DFT results

| compound | space group | case | functional | remark | result |
|---|---|---|---|---|---|
| monoclinic LiSbSe2 | Cm | +3% biaxial strain in the (001) plane | LDA | - | energy relative to the unstrained cell 12.98 meV/atom; mean in-plane stress, positive in tension 2.886 GPa |
| TaNb3As2P2 | Cm | +1.6% uniaxial strain along [100], other dimensions held | PET-OMat-S (machine-learned potential) | - | energy relative to the unstrained cell 3.360 meV/atom; uniaxial stress, positive in tension 3.912 GPa |
| RuCuAl | F-43m | +3% biaxial strain in the (111) plane, other dimensions held | vdW-DF2 | - | energy relative to the unstrained cell 20.65 meV/atom; mean in-plane stress, positive in tension 6.289 GPa |
| orthorhombic MoWTiTa | Pmmn | +3% uniaxial strain along [100], other dimensions held | EAM (force field) | - | energy relative to the unstrained cell 14.14 meV/atom; uniaxial stress, positive in tension 8.712 GPa |
| C54 titanium digermanide | Fddd | +0.75% uniaxial strain along [010] | MACE-MPA-0 (machine-learned potential) | - | energy relative to the unstrained cell 0.686 meV/atom; uniaxial stress, positive in tension 1.815 GPa |
| hexagonal Co6MoNb | P-6m2 | -3.6% uniaxial strain along [11-20], other dimensions held | PET-OMat-S (machine-learned potential) | - | energy relative to the unstrained cell 20.57 meV/atom; uniaxial stress, positive in tension -16.46 GPa |
| tetragonal niobium monophosphide | I4_1md | -3% biaxial strain in the (001) plane | r2SCAN+rVV10 | - | energy relative to the unstrained cell 35.60 meV/atom; mean in-plane stress, positive in tension -12.10 GPa |
| monoclinic ZnMg5O6 | P2/m | -3.6% uniaxial strain along [001], other dimensions held | SevenNet-l3i5 (machine-learned potential) | - | energy relative to the unstrained cell 11.50 meV/atom; uniaxial stress, positive in tension -10.74 GPa |
| BaTiO3 | Amm2 | -2.4% biaxial strain in the (001) plane | PET-MAD-S 1.6 (machine-learned potential) | - | energy relative to the unstrained cell 16.42 meV/atom; mean in-plane stress, positive in tension -8.836 GPa |
| cubic CoVSi | F-43m | +3% uniaxial strain along [001], other dimensions held | PET-OMat-S+D3(BJ) (machine-learned potential) | - | energy relative to the unstrained cell 10.98 meV/atom; uniaxial stress, positive in tension 9.028 GPa |
| tetragonal zircon BiVO4 | I41/amd | -1.2% biaxial strain in the (001) plane | PBE | - | energy relative to the unstrained cell 2.429 meV/atom; mean in-plane stress, positive in tension -2.123 GPa |
| trigonal B2NP | P3m1 | +1% uniaxial strain along [0001] | r2SCAN | - | energy relative to the unstrained cell 1.741 meV/atom; uniaxial stress, positive in tension 6.489 GPa |
| rhombohedral Al2InSc2N5 | R-3m | +4.5% biaxial strain in the (0001) plane, other dimensions held | PET-MAD-S 1.6 (machine-learned potential) | - | energy relative to the unstrained cell 66.91 meV/atom; mean in-plane stress, positive in tension 20.96 GPa |
| TaMo3As4 | Cmc21 | +4.5% shear strain between [001] and [010] | PET-MAD-S 1.6 (machine-learned potential) | - | energy relative to the unstrained cell 11.66 meV/atom; shear stress 4.944 GPa |
| wurtzite CdTe | P63mc | +1.5% shear strain between [0001] and [1-100] | PBE | - | energy relative to the unstrained cell 0.286 meV/atom; shear stress 0.170 GPa |
| monoclinic Hg2P3Cl | C2/c | -0.8% uniaxial strain along [100] | PET-OMAD-S (machine-learned potential) | - | energy relative to the unstrained cell 0.198 meV/atom; uniaxial stress, positive in tension -0.369 GPa |
| rhombohedral Bi2TeI | R-3m | -1.2% biaxial strain in the (0001) plane | PBE+D3(BJ) | - | energy relative to the unstrained cell 1.504 meV/atom; mean in-plane stress, positive in tension -0.570 GPa |
| trigonal Zn4Cd3MgO8 | P3m1 | +1.5% biaxial strain in the (0001) plane | CHGNet 0.3.0 (machine-learned potential) | - | energy relative to the unstrained cell 2.496 meV/atom; mean in-plane stress, positive in tension 1.762 GPa |
| tetragonal hafnium zirconate | I-4m2 | +1.5% shear strain between [110] and [001] | vdW-DF-cx | - | energy relative to the unstrained cell 0.211 meV/atom; shear stress 0.318 GPa |
| orthorhombic Al2Sn | Immm | -0.8% biaxial strain in the (010) plane | PBE | doubtful | energy relative to the unstrained cell 1.036 meV/atom |
| rhombohedral lutetium scandium oxide | R3m | +3% uniaxial strain along [0001], other dimensions held | rev-vdW-DF2 | - | energy relative to the unstrained cell 8.406 meV/atom; uniaxial stress, positive in tension 6.487 GPa |
| tungsten telluride | - | isolated sheet, -1% biaxial strain in its plane | SevenNet-0 (machine-learned potential) | - | energy relative to the unstrained cell 1.617 meV/atom; mean in-plane stress, positive in tension -0.720 N/m |
| glaserite-type NaK3Se2O8 | P-3m1 | +3% uniaxial strain along [1-100], other dimensions held | PBEsol | - | energy relative to the unstrained cell 2.285 meV/atom; uniaxial stress, positive in tension 1.453 GPa |
| Al3InP4 | P-43m | +1% uniaxial strain along [001], other dimensions held | PBEsol | - | energy relative to the unstrained cell 0.731 meV/atom; uniaxial stress, positive in tension 1.183 GPa |